Calculated properties

| Compound | System | Theory | Remark | Electric quadrupole coupling constant C_Q of the O-17 nucleus [MHz] |
|---|---|---|---|---|
| amorphous InGaZnO4 | O atom (bonded to 1 In, 1 Ga and 2 Zn; 3.85 Å from the defect) at interstitial H (charge -1; as a hydroxyl; nearest metals Zn at 2.4 Å, Zn at 2.5 Å, Ga at 2.5 Å, Ga at 2.5 Å and In at 2.8 Å) | LAK on r2SCAN geometries | such values missed their lab check; a learned potential made the glass; metals trap two of the electrons, and in HSE06 such forms are almost never as stable as charge +1 | -2.74 |